Computed values

formula  symmetry  theory  result
ScInWO6  P-31c  PBEsol  elastic constant C33 192.8 GPa; elastic constant C44 73.13 GPa; Poisson's ratio (Hill average) 0.301; longitudinal speed of sound in a polycrystal 6.244 km/s; transverse speed of sound in a polycrystal 3.332 km/s; elastic Debye temperature 485.9 K
Mo2S2Se4Ta  P3m1  rVV10  elastic constant C33 49.84 GPa; elastic constant C44 12.91 GPa; Poisson's ratio (Hill average) 0.251
S4Te2Ti3  P3m1  rVV10  elastic constant C33 46.04 GPa; elastic constant C44 10.96 GPa; Poisson's ratio (Hill average) 0.258
SiYZn  I41md  HSE06  elastic constant C33 207.1 GPa; elastic constant C44 63.84 GPa; Poisson's ratio (Hill average) 0.201; longitudinal speed of sound in a polycrystal 5.934 km/s; transverse speed of sound in a polycrystal 3.632 km/s; elastic Debye temperature 441.3 K
C2MgO6Pb  R-3  PBEsol  elastic constant C33 88.75 GPa; elastic constant C44 31.76 GPa; Poisson's ratio (Hill average) 0.318; longitudinal speed of sound in a polycrystal 5.213 km/s; transverse speed of sound in a polycrystal 2.696 km/s; elastic Debye temperature 396.9 K
Mo6Mn4CoPd  I4/mmm  PBEsol  elastic constant C33 398.0 GPa; elastic constant C44 107.9 GPa; Poisson's ratio (Hill average) 0.332; longitudinal speed of sound in a polycrystal 6.353 km/s; transverse speed of sound in a polycrystal 3.187 km/s; elastic Debye temperature 449.5 K
Zr3Au2In  P4/mmm  PBEsol  elastic constant C33 194.5 GPa; elastic constant C44 82.60 GPa; Drude plasma energy (mean over directions) 5.115 eV; Drude plasma energy (in the basal plane) 5.510 eV; Drude plasma energy (along c) 4.217 eV; resistivity times mean free path, ρλ (mean over directions) 10.05 10⁻¹⁶ Ω m²
NbPd2V  P4/mmm  PBEsol  elastic constant C33 361.6 GPa; elastic constant C44 129.6 GPa; Poisson's ratio (Hill average) 0.307